Computed values

NiSi (nickel monosilicide) in Pnma, orthorhombic (MnP-type cell with c > a > b, [100] shear loading on (010), otherwise stress-free) was studied in r2SCAN, where its d(Ni–Si) of the most stretched bond at shear strain γ = 0% equals 2.389 Å, its d(Ni–Si) of the most stretched bond at shear strain γ = 1.4% equals 2.407 Å, its d(Ni–Si) of the most stretched bond at shear strain γ = 3.5% equals 2.437 Å, its d(Ni–Si) of the most stretched bond at shear strain γ = 7% equals 2.494 Å, its d(Ni–Si) of the most stretched bond at shear strain γ = 10.5% equals 2.560 Å and its d(Ni–Si) of the most stretched bond at shear strain γ = 14% equals 2.651 Å.